Formula, Symmetry, Case, Functional, Remark, Smallest-magnitude principal value of the ¹⁷⁷Hf hyperfine tensor [MHz], ¹⁷⁷Hf A-tensor eigenvalue of intermediate magnitude [MHz], ¹⁷⁷Hf HFC principal value Aii (greatest in magnitude) [MHz]
o-hafnium(IV) oxide, Pca2_1, "complex of a substitutional Sr impurity at the Hf site and a H interstitial (Sr_Hf–H_i), charge 0, spin 1/2, about C1 symmetry, nucleus: Hf with 7 O at 2.01 to 2.32 Å, 2.09 Å from the atom with the most spin", DFT-HSE06, this charge is never the stable one; the electron may be partly the host's own; the isotropic part lacks core polarization, -23.3, -24.0, -26.5
hafnium zirconate (HfZrO4), Pc, "complex of a substitutional Ga impurity at the Hf site and a substitutional Ta impurity at the Hf site (GaHf–TaHf), polar orthorhombic phase, Hf and Zr in alternate (001) planes, charge -1, spin 1/2, about C1 symmetry, nucleus: Hf with 7 O at 2.04 to 2.26 Å, 3.77 Å from the atom with the most spin", DFT-HSE06, hardly checked against measurements for such a metal; the isotropic part lacks core polarization, 2.01, 2.19, 3.26